Simulation summary

Compound  Space group  Theory  Remark  Formation energy referenced to the P-6m2 phases of BN and AlN [meV per atom]
AlBN2  Amm2  r2SCAN+rVV10  doubtful: the cell and its end members may not have kept one structure  215.0
Al5BN6  P-62m  optB86b-vdW  doubtful: it includes the strain energy of another functional's geometry  130.4
Al2BN3  Amm2  PET-MAD-S 1.6 (machine-learned potential)  doubtful: it includes the strain energy of another functional's geometry  108.9